GaN, Beᵢ-Sc(Ga), charge +2, atom: Be with 3 N at 1.63 to 1.68 Å and 5 Ga at 2.24 to 2.57 Å, part of the defect | HSE06 ΔSCF on r2SCAN geometries (remark: such values missed their lab check, which had only other elements) | Be 1s core-level shift with respect to Be_Ga in the -1 charge state: 2.60 eV